DFT results

formula  case  functional  result
second intermediate in the aqueous cleavage of the Si-O bond of Si-OH at a corner of the cube Si8O12, whose other corners bear H (a cluster model of SiO2) by H3PO4  3 further explicit waters, etchant at 1 mol/L, associative path; at this point: adduct  B3LYP-D4/C-PCM  length of the Si–O bond to the leaving group 1.958 Å
the second transition state in the aqueous cleavage of the Si-O bond of SiF3-OSi(OH)3 (a cluster model of SiO2) by HF  1 further explicit water, etchant at 1 mol/L, associative path; at this point: H transfer  B3LYP-D4/C-PCM  length of the Si–O bond to the leaving group 1.800 Å; magnitude of the unstable-mode frequency 206 cm-1